Simulation summary

Compound & Case & Functional & Remark & avg. reaction energy, zero to current coverage [eV] & Mean ΔE$_{rxn}$ from 10.2 nm⁻² up to this coverage [eV] \\
\hline
Br/Si(100), coverage 13.5 Br nm⁻², adsorbed on the clean p(2×2) buckled-dimer reconstruction & reaction 1/2 Br2(g) → Br(surface), periodic surface cell, 1.18 nm² in area & HSE06//r2SCAN+rVV10 & r2SCAN+rVV10 missed its lab check on metals; a rebuilt layer, which a real surface needn't reach & -1.51 & -0.99 \\